DFT results

crystal, symmetry, system, method, remark, top zone-centre optical mode [1/cm]
PtHfTe₄, "P2/m, monoclinic", -, PBE+D3(BJ), without LO-TO splitting, 170
V₂CN, "P4/mmm, tetragonal", "(110) biaxial strain, ε = -1.6%", DFT-LDA, without LO-TO splitting, 684